Calculated properties

crystal, system, theory, remark, result
dried a-SiO2 slab with a free OH coverage of 1.4 nm⁻² and strained Si exposed at the surface, "C atom (bonded to H, 2 C and Hf; one of 10 alike) of intact adsorbed HfCp2Me2, coverage 0.69 × 10¹⁴ cm⁻²", PBEsol ΔSCF on r2SCAN+rVV10 geometries, "not checked against measurements; one small patch, and a learned potential made the glass; the surface is metastable, as it has a lower form; partly dissociated, with a bond stretched by over 18%; at best metastable, as a reacted form is lower", "core-level C 1s binding-energy shift (relative to C bonded to H, 2 C and Hf in gaseous HfCp2Me2) 1.26 eV"
hydroxylated monoclinic HfO2(001) surface (7.6 bridging OH/nm²), "C atom (bonded to 3 H and N; one of 8 alike) of intact adsorbed Hf(NMe2)4, coverage 0.95 × 10¹⁴ cm⁻²", HSE06 ΔSCF on r2SCAN+rVV10 geometries, "not checked against measurements; at best metastable, as a reacted form is lower", "C 1s CLS referenced to C bonded to 3 H and N in free Hf(NMe2)4, average of 8 like atoms -0.53 eV"